DFT results

an O vacancy near the interface of GeO2 on Ge(001), 0.8 Å into the Ge from interface 2, at a site bonded to 2 Ge
functional: TASK
remark: one site in one model; shallow levels aren't counted
stable charge across the gap of Ge: 0.00 e